Cu(001) on CdF2(111) (fluorite structure) / r²SCAN+rVV10 with HSE06 band edges / electron barrier: 0.41 eV
Al2O3 covered by NbSc / r²SCAN with HSE06 band edges (remark: a learned potential made the glass; doubtful) / hole barrier: 4.904 eV
monoclinic TaSe3 (10-1) on an orthorhombic PtSi (100) substrate / r²SCAN+rVV10 / work of separation: 0.73 J/m² / shortest distance across: 2.36 Å / contact potential: 0.09 eV
HfRh3/Ga2AsP (110) interface / DFT-r2SCAN / interface energy: 0.11 J/m²
SiGe/B2Si2O7 interface / dielectric-dependent PBE0 (remark: a learned potential made the glass; this method failed its lab check) / theoretical insulator gap: 10.426 eV
GaN/Hf0.9Mg0.1O1.9 interface / r²SCAN with hybrid band edges (remark: a learned potential made the glass; this method failed a lab check: barrier for electrons) / electron barrier: 1.84 eV
hexagonal InN (0001)A covered by trigonal InSiTe3 (0001) / r²SCAN+rVV10 with HSE06 band edges / valence offset (film less substrate): 0.96 eV / conduction offset (film less substrate): 1.15 eV
P63/mmc MnSb(10-10) on Pm-3m FeNi3(110) / r²SCAN+rVV10 / work of separation: 2.41 J/m² / shortest distance across: 2.35 Å / contact potential: 0.26 eV
orthorhombic Pd3B (001) on a cubic GaP (110) substrate / r²SCAN+rVV10 / shortest distance across: 2.29 Å / interface dipole: 0.02 eV
hexagonal LiPd (10-11)/tetragonal Sr3SiO5 (110) interface / r²SCAN+rVV10 with HSE06 band edges (remark: this method failed a lab check: a barrier's change between two metals on one substrate) / electron barrier: 2.25 eV / hole barrier: 3.36 eV
cubic CoSi (100) on a trigonal SrZn2As2 (0001) substrate / r²SCAN+rVV10 (remark: this method failed a lab check: work of separation) / work of separation: 1.57 J/m²
ZrO2 covered by Y / r²SCAN with HSE06 band edges (remark: a learned potential made the glass; doubtful) / hole barrier: 4.337 eV
CoSi2 on In2AsP(001) / DFT-r2SCAN / interface energy: 1.57 J/m²
GaAs/GaP0.625As0.375, strained to GaAs (001) / HSE06 + spin-orbit coupling / electron barrier from the first layer into the second: 0.215 eV / hole barrier from the first layer into the second: 0.162 eV / theoretical first layer's gap: 1.304 eV / theoretical second layer's gap: 1.682 eV
tetragonal NbPd3 (101) on a post-perovskite CaPtO3 (010) substrate / r²SCAN+rVV10 / shortest distance across: 1.83 Å / interface dipole: -2.91 eV
RhTe2 on Ge(110) / DFT-r2SCAN / interface energy: 0.44 J/m²